First-principles data

entrance-channel complex of the gas-phase MoCl5 + SiF(OSiH3)3 → MoCl4F + SiCl(OSiH3)3 reaction, doublet; second reactant: a molecular model of a fluoride; surface modeled: silica by ωB97M-V//ωB97X-D3(BJ) (remark: not checked against measurements) -> enthalpy minus the summed enthalpies of the isolated reactants, all at 298 K -35.8 kJ mol⁻¹
reactant complex of the gas-phase reaction CoCp(CO)2 + Si(OH)(NH2)3 → Co(OSi(NH2)3)(CO)2 + CpH, singlet; second reactant: a molecular model of a silanol on nitride; surface modeled: silicon nitride by r2SCAN-D4//ωB97X-D3(BJ) (remark: not checked against measurements) -> enthalpy minus the summed enthalpies of the isolated reactants, all at 298 K -27.3 kJ mol⁻¹
prereactive complex (MoOCl4 + B(OH)(OSiH3)2 → MoO(OB(OSiH3)2)Cl3 + HCl, gas phase), singlet; second reactant: a molecular model of boron's hydroxyl; surface modeled: silica by ωB97M-V//ωB97X-D3(BJ) (remark: not checked against measurements) -> enthalpy minus the summed enthalpies of the isolated reactants, all at 298 K -49.0 kJ mol⁻¹
gas-phase WBr5 + SiH4 silylation product complex before separation into W(SiH3)Br4 and HBr, spin multiplicity 2 by PW6B95-D3(BJ)//ωB97X-D3(BJ) (remark: not checked against measurements; strong spin-orbit coupling is left out) -> enthalpy minus the summed enthalpies of the isolated reactants, all at 298 K 46.1 kJ mol⁻¹
the reactant complex of the gas-phase insertion SiH3N(CH3)2 + SiF2 → CH3N(CH3)SiH2SiHF2, singlet by PW6B95-D3(BJ)//ωB97X-D3(BJ) (remark: not checked against measurements) -> enthalpy minus the summed enthalpies of the isolated reactants, all at 298 K -69.4 kJ mol⁻¹
reactant complex (RC) of HfCl4(g) + Si(OOH)(OSiH3)3(g) → Hf(OOSi(OSiH3)3)Cl3(g) + HCl(g), singlet; second reactant: a molecular model of a hydroperoxide; surface modeled: silica by r2SCAN-D4//ωB97X-D3(BJ) (remark: not checked against measurements) -> enthalpy minus the summed enthalpies of the isolated reactants, all at 298 K -72.0 kJ mol⁻¹
intermediate of the gas-phase silylation RhCp(CO)2 + SiH4 → Rh(SiH3)(CO)2 + CpH, singlet, with only the breaking Rh–C and forming Rh–Si bonds present among the reacting bonds by r2SCAN-D4//ωB97X-D3(BJ) (remark: not checked against measurements) -> enthalpy minus the summed enthalpies of the isolated reactants, all at 298 K 55.4 kJ mol⁻¹
the product complex of the gas-phase reaction Hf(CH3O)(MeCp)2(CH3) + Si(OH)(NH2)3 → Hf(OSi(NH2)3)(MeCp)2(CH3) + CH3OH, singlet; second reactant: a molecular model of a silanol on nitride; surface modeled: silicon nitride by ωB97M-V//ωB97X-D3(BJ) (remark: not checked against measurements) -> enthalpy minus the summed enthalpies of the isolated reactants, all at 298 K -58.8 kJ mol⁻¹
product complex (PC) for the ligand exchange MoO2F2(g) + Zn(C2H5)2(g) → MoO2(C2H5)F(g) + Zn(C2H5)F(g), in the singlet electronic state by PW6B95-D3(BJ)//ωB97X-D3(BJ) (remark: not checked against measurements) -> enthalpy minus the summed enthalpies of the isolated reactants, all at 298 K -94.8 kJ mol⁻¹
reactant complex of the gas-phase reaction Si(CH3)2(N(CH3)2)2 + HOSiH2OSiH2OH → Si(CH3)2(N(CH3)2)(OSiH2OSiH2OH) + HN(CH3)2, singlet; path: proton relay through the neighboring OH; second reactant: a molecular model of a pair of neighbouring silanols; surface modeled: silica by r2SCAN-D4//ωB97X-D3(BJ) (remark: not checked against measurements) -> enthalpy minus the summed enthalpies of the isolated reactants, all at 298 K -66.9 kJ mol⁻¹
precomplex for the vapor-phase addition of MoO2Br2 to cyclic NHSiH2NHSiH2 forming MoO2(NHSiH2NHSiH2Br)Br, singlet; second reactant: a molecular model of a silazane ring of two Si; surface modeled: silicon nitride by PW6B95-D3(BJ)//ωB97X-D3(BJ) (remark: not checked against measurements; a structure keeps a stray imaginary mode) -> enthalpy minus the summed enthalpies of the isolated reactants, all at 298 K -53.9 kJ mol⁻¹
an intermediate of the gas-phase insertion TiBr4 + SiF2 → Ti(SiBrF2)Br3, singlet, with both the old and the new bonds by PBE0-D3(BJ)//ωB97X-D3(BJ) (remark: not checked against measurements) -> enthalpy minus the summed enthalpies of the isolated reactants, all at 298 K -52.1 kJ mol⁻¹
product complex (PC) for the ligand exchange InCl3(g) + BH3(g) → InHCl2(g) + BH2Cl(g), in the singlet electronic state by ωB97M-V//ωB97X-D3(BJ) (remark: not checked against measurements) -> enthalpy minus the summed enthalpies of the isolated reactants, all at 298 K -80.0 kJ mol⁻¹
product complex for MoO2Br2 + SiH(NH2)3 → MoH(O)2Br + SiBr(NH2)3 in the gas phase, singlet; second reactant: a molecular model of a hydride on nitride; surface modeled: silicon nitride by ωB97M-V//ωB97X-D3(BJ) (remark: not checked against measurements) -> enthalpy minus the summed enthalpies of the isolated reactants, all at 298 K -91.4 kJ mol⁻¹
an intermediate of the gas-phase ligand exchange Nb(CH3O)5 + SiH2Cl2 → Nb(CH3O)4Cl + SiH2ClOCH3, singlet, with both the old and the new bonds by PW6B95-D3(BJ)//ωB97X-D3(BJ) (remark: not checked against measurements) -> enthalpy minus the summed enthalpies of the isolated reactants, all at 298 K -42.5 kJ mol⁻¹
intermediate in the gas-phase formation of Sc(C2H5)Cl2 and Al(C2H5)2Cl from ScCl3 and Al(C2H5)3 via ligand exchange, spin singlet, original and newly formed bonds coexisting by r2SCAN-D4//ωB97X-D3(BJ) (remark: not checked against measurements) -> enthalpy minus the summed enthalpies of the isolated reactants, all at 298 K -156.0 kJ mol⁻¹
initial complex of SiHCl3 with AlI3 on the gas-phase ligand-exchange pathway to SiHCl2I + AlClI2, in the singlet electronic state by ωB97M-V//ωB97X-D3(BJ) (remark: not checked against measurements) -> enthalpy minus the summed enthalpies of the isolated reactants, all at 298 K -29.8 kJ mol⁻¹
the reactant complex of the gas-phase reaction Hf(CH3O)3Cp + C6H5OH → Hf(OC6H5)(CH3O)2Cp + CH3OH, singlet; second reactant: a molecular model of a phenolic hydroxyl; surface modeled: an oxidised carbon mask, or a resist by PW6B95-D3(BJ)//ωB97X-D3(BJ) (remark: not checked against measurements) -> enthalpy minus the summed enthalpies of the isolated reactants, all at 298 K -40.6 kJ mol⁻¹
the reactant complex of the gas-phase protolysis HfF4 + CH3OH → Hf(CH3O)F3 + HF, singlet by r2SCAN-D4//ωB97X-D3(BJ) (remark: not checked against measurements) -> enthalpy minus the summed enthalpies of the isolated reactants, all at 298 K -85.9 kJ mol⁻¹
reactant-side complex on the gas-phase potential energy surface for MoOF4 + SiH(NH2)3 → MoH(OSi(NH2)3)F4, singlet; second reactant: a molecular model of a hydride on nitride; surface modeled: silicon nitride by PW6B95-D3(BJ)//ωB97X-D3(BJ) (remark: not checked against measurements) -> enthalpy minus the summed enthalpies of the isolated reactants, all at 298 K -60.0 kJ mol⁻¹
gas-phase SnCl2 + Si2H6 silylation product complex before separation into Sn(SiH3)Cl and SiH3Cl, in the singlet electronic state by PW6B95-D3(BJ)//ωB97X-D3(BJ) (remark: not checked against measurements) -> enthalpy minus the summed enthalpies of the isolated reactants, all at 298 K 11.9 kJ mol⁻¹
the reactant complex of the gas-phase abstraction Ni(acac)2 + OH → Ni(CH3C(O)CHC(CH2)O)(acac) + H2O, quartet; acac: acetylacetonate by r2SCAN-D4//ωB97X-D3(BJ) (remark: not checked against measurements; a ground state's spin is unsure) -> enthalpy minus the summed enthalpies of the isolated reactants, all at 298 K -152.8 kJ mol⁻¹
encounter complex of IrF6 and HN(CH3)2 in the gas-phase protolysis yielding Ir(N(CH3)2)F5 and HF, spin-3/2 state by r2SCAN-D4//ωB97X-D3(BJ) (remark: not checked against measurements; strong spin-orbit coupling is left out) -> enthalpy minus the summed enthalpies of the isolated reactants, all at 298 K -107.8 kJ mol⁻¹
product complex of the gas-phase protolysis Ru(EtCp)2 + CH3OH → Ru(CH3O)(EtCp) + EtCpH, singlet; EtCpH: 1-ethylcyclopentadiene by ωB97M-V//ωB97X-D3(BJ) (remark: not checked against measurements) -> enthalpy minus the summed enthalpies of the isolated reactants, all at 298 K 131.3 kJ mol⁻¹